DFT (r2SCAN) gives the lanthanum copper arsenide LaCu4As3 in P4/mmm, #123 a principal component of the electric field gradient at the lanthanum site of 4.00 ×10²¹ V/m², a La quadrupolar asymmetry parameter ηQ of 0.00, a La quadrupolar coupling magnitude of 19.9 MHz, a highest nuclear quadrupole resonance frequency of lanthanum of 4.27 MHz, a principal component of the electric field gradient at the copper site of -1.45 ×10²¹ V/m² and a Cu quadrupolar asymmetry parameter ηQ of 0.41.

DFT (r2SCAN) gives Zn2CuAsO6 in C2/c, #15 a principal component of the electric field gradient at the copper site of -22.3 ×10²¹ V/m², a Cu quadrupolar asymmetry parameter ηQ of 0.09, a Cu quadrupolar coupling magnitude of 119 MHz, a highest nuclear quadrupole resonance frequency of copper of 59.5 MHz, a principal component of the electric field gradient at the zinc site of -3.32 ×10²¹ V/m² and a Zn quadrupolar asymmetry parameter ηQ of 0.45.

DFT (r2SCAN) predicts that intermetallic HfTiSn in P63/mmc, #194 has a principal component of the electric field gradient at the hafnium site of -0.56 ×10²¹ V/m², a Hf quadrupolar asymmetry parameter ηQ of 0.00, a Hf quadrupolar coupling magnitude of 45.6 MHz, a highest nuclear quadrupole resonance frequency of hafnium of 9.76 MHz, a principal component of the electric field gradient at the titanium site of 5.58 ×10²¹ V/m² and a Ti quadrupolar asymmetry parameter ηQ of 0.00.

r²SCAN+rVV10 predicts that CsAuTe in Pmma has a principal component of the electric field gradient at the cesium site of 5.14 ×10²¹ V/m², a Cs quadrupolar asymmetry parameter ηQ of 0.97, a Cs quadrupolar coupling magnitude of 0.426 MHz, a highest nuclear quadrupole resonance frequency of cesium of 0.082 MHz, a principal component of the electric field gradient at the tellurium site of -36.0 ×10²¹ V/m² and a Te quadrupolar asymmetry parameter ηQ of 0.48.

r²SCAN+rVV10 predicts that Cs2AgCl3 in Pnma has a principal component of the electric field gradient at the silver site of 2.59 ×10²¹ V/m² and an Ag quadrupolar asymmetry parameter ηQ of 0.40.

DFT (r2SCAN) predicts that intermetallic Cu2AgZn6 in C2/m, #12 has a principal component of the electric field gradient at the copper site of -0.75 ×10²¹ V/m², a Cu quadrupolar asymmetry parameter ηQ of 0.83, a Cu quadrupolar coupling magnitude of 3.99 MHz, a highest nuclear quadrupole resonance frequency of copper of 2.21 MHz, a principal component of the electric field gradient at the silver site of -2.28 ×10²¹ V/m² and an Ag quadrupolar asymmetry parameter ηQ of 0.72.

r²SCAN+rVV10 predicts that the lanthanum yttrium arsenide La3YAs4 in Cmmm, #65 has a principal component of the electric field gradient at the yttrium site of -0.31 ×10²¹ V/m² and an Y quadrupolar asymmetry parameter ηQ of 0.10.

r²SCAN+rVV10 predicts that K8Sb2Po in Immm, #71 has a principal component of the electric field gradient at the antimony site of -5.55 ×10²¹ V/m², a Sb quadrupolar asymmetry parameter ηQ of 0.17, a Sb quadrupolar coupling magnitude of 72.9 MHz, a highest nuclear quadrupole resonance frequency of antimony of 21.7 MHz, a principal component of the electric field gradient at the polonium site of 19.3 ×10²¹ V/m² and a Po quadrupolar asymmetry parameter ηQ of 0.20.

DFT (r2SCAN) gives RuZnLaSrO6 in Pc, #7 a principal component of the electric field gradient at the ruthenium site of -0.49 ×10²¹ V/m², a Ru quadrupolar asymmetry parameter ηQ of 0.40, a Ru quadrupolar coupling magnitude of 5.41 MHz and a highest nuclear quadrupole resonance frequency of ruthenium of 1.57 MHz.

r²SCAN+rVV10 predicts that KBaCuBr4 in P21/m has a principal component of the electric field gradient at the potassium site of -0.51 ×10²¹ V/m², a K quadrupolar asymmetry parameter ηQ of 0.32, a K quadrupolar coupling magnitude of 0.743 MHz, a highest nuclear quadrupole resonance frequency of potassium of 0.378 MHz, a principal component of the electric field gradient at the barium site of 6.84 ×10²¹ V/m² and a Ba quadrupolar asymmetry parameter ηQ of 0.87.

r²SCAN+U predicts that U3Tl2SbO12 in C2/m, #12 has a principal component of the electric field gradient at the thallium site of -7.24 ×10²¹ V/m², a Tl quadrupolar asymmetry parameter ηQ of 0.47, a principal component of the electric field gradient at the antimony site of 2.46 ×10²¹ V/m², a Sb quadrupolar asymmetry parameter ηQ of 0.41, a Sb quadrupolar coupling magnitude of 32.3 MHz and a highest nuclear quadrupole resonance frequency of antimony of 9.40 MHz.

r²SCAN+U gives the silver manganese chloride AgMn2Cl6 in P-31m, #162 a principal component of the electric field gradient at the silver site of -1.79 ×10²¹ V/m², an Ag quadrupolar asymmetry parameter ηQ of 0.00, a principal component of the electric field gradient at the manganese site of 0.24 ×10²¹ V/m², a Mn quadrupolar asymmetry parameter ηQ of 0.00, a Mn quadrupolar coupling magnitude of 1.88 MHz and a highest nuclear quadrupole resonance frequency of manganese of 0.565 MHz.

DFT (r2SCAN) predicts that SrAg2AuIn in Imm2 has a principal component of the electric field gradient at the strontium site of 3.86 ×10²¹ V/m², a Sr quadrupolar asymmetry parameter ηQ of 0.28, a Sr quadrupolar coupling magnitude of 28.5 MHz, a highest nuclear quadrupole resonance frequency of strontium of 4.71 MHz, a principal component of the electric field gradient at the indium site of -6.79 ×10²¹ V/m² and an In quadrupolar asymmetry parameter ηQ of 0.26.

DFT (r2SCAN) gives intermetallic Sc3Mg2Ni3 in P63/mcm, #193 a principal component of the electric field gradient at the scandium site of 1.92 ×10²¹ V/m², a Sc quadrupolar asymmetry parameter ηQ of 0.58, a Sc quadrupolar coupling magnitude of 10.2 MHz, a highest nuclear quadrupole resonance frequency of scandium of 2.11 MHz, a principal component of the electric field gradient at the magnesium site of 0.20 ×10²¹ V/m² and a Mg quadrupolar asymmetry parameter ηQ of 0.00.

r²SCAN+rVV10 gives CuAu-ordered InCuTe2 in P-4m2, #115 a principal component of the electric field gradient at the copper site of -0.42 ×10²¹ V/m², a Cu quadrupolar asymmetry parameter ηQ of 0.00, a Cu quadrupolar coupling magnitude of 2.24 MHz, a highest nuclear quadrupole resonance frequency of copper of 1.12 MHz, a principal component of the electric field gradient at the indium site of -1.48 ×10²¹ V/m² and an In quadrupolar asymmetry parameter ηQ of 0.00.

DFT (r2SCAN) gives HfNi2Si2 in I4/mmm a principal component of the electric field gradient at the hafnium site of 1.24 ×10²¹ V/m², a Hf quadrupolar asymmetry parameter ηQ of 0.00, a Hf quadrupolar coupling magnitude of 101 MHz, a highest nuclear quadrupole resonance frequency of hafnium of 21.7 MHz, a principal component of the electric field gradient at the nickel site of 0.74 ×10²¹ V/m² and a Ni quadrupolar asymmetry parameter ηQ of 0.00.

r²SCAN+rVV10 gives the rubidium potassium iodide RbK3I4 in P2/c, #13 a principal component of the electric field gradient at the rubidium site of 0.26 ×10²¹ V/m², a Rb quadrupolar asymmetry parameter ηQ of 0.41, a Rb quadrupolar coupling magnitude of 0.840 MHz and a highest nuclear quadrupole resonance frequency of rubidium of 0.432 MHz.

DFT (r2SCAN) gives Cu2GeSe3 in P31m, #157 a principal component of the electric field gradient at the germanium site of -5.21 ×10²¹ V/m², a Ge quadrupolar asymmetry parameter ηQ of 0.00, a Ge quadrupolar coupling magnitude of 24.7 MHz and a highest nuclear quadrupole resonance frequency of germanium of 4.12 MHz.

r²SCAN+U gives the yttrium chromium tungsten oxide YCrW2O8 in P2/c, #13 a principal component of the electric field gradient at the yttrium site of -9.75 ×10²¹ V/m², an Y quadrupolar asymmetry parameter ηQ of 0.67, a principal component of the electric field gradient at the chromium site of -6.30 ×10²¹ V/m², a Cr quadrupolar asymmetry parameter ηQ of 0.16, a Cr quadrupolar coupling magnitude of 22.8 MHz and a highest nuclear quadrupole resonance frequency of chromium of 11.5 MHz.

r²SCAN+rVV10 gives AgS4 in C2/m a principal component of the electric field gradient at the silver site of 11.4 ×10²¹ V/m² and an Ag quadrupolar asymmetry parameter ηQ of 0.24.

DFT (r2SCAN) gives intermetallic Y2Rh5Zn2Ga in P4/mbm, #127 a principal component of the electric field gradient at the yttrium site of -4.66 ×10²¹ V/m², an Y quadrupolar asymmetry parameter ηQ of 0.54, a principal component of the electric field gradient at the zinc site of -4.02 ×10²¹ V/m², a Zn quadrupolar asymmetry parameter ηQ of 0.56, a Zn quadrupolar coupling magnitude of 11.9 MHz and a highest nuclear quadrupole resonance frequency of zinc of 3.38 MHz.

DFT (r2SCAN) gives intermetallic BaY4Zn5 in P4/mmm, #123 a principal component of the electric field gradient at the barium site of -17.0 ×10²¹ V/m², a Ba quadrupolar asymmetry parameter ηQ of 0.00, a Ba quadrupolar coupling magnitude of 97.2 MHz and a highest nuclear quadrupole resonance frequency of barium of 48.6 MHz.

DFT (r2SCAN) gives the scandium cobalt arsenide Sc6CoAs2 in P-62m, #189 a principal component of the electric field gradient at the cobalt site of 3.62 ×10²¹ V/m², a Co quadrupolar asymmetry parameter ηQ of 0.00, a Co quadrupolar coupling magnitude of 36.7 MHz, a highest nuclear quadrupole resonance frequency of cobalt of 7.87 MHz, a principal component of the electric field gradient at the arsenic site of -0.75 ×10²¹ V/m² and an As quadrupolar asymmetry parameter ηQ of 0.00.

r²SCAN+rVV10 gives BaTeSe2 in C222, #21 a principal component of the electric field gradient at the selenium site of 50.4 ×10²¹ V/m² and a Se quadrupolar asymmetry parameter ηQ of 0.18.